DFT results

HSE06 gives an Ag substitutional on Mg (Ag<sub>Mg</sub>) in ordered Mg<sub>0.25</sub>Cd<sub>0.5</sub>Hg<sub>0.25</sub>Te in Pm, monoclinic (1 of 4 replaced) (remark: doubtful) a substitution energy of 2.56 eV.
HSE06 predicts that Mn<sub>8</sub>Ga<sub>3</sub>Ge in Amm2, orthorhombic has a mean density of states in a window of roughly ±0.4 eV centred on E<sub>F</sub> of 0.271 states/eV per atom, a spin polarisation of the electronic states near the Fermi level of -8.84 % and a largest atomic spin magnetic moment of 4.195 Bohr magnetons.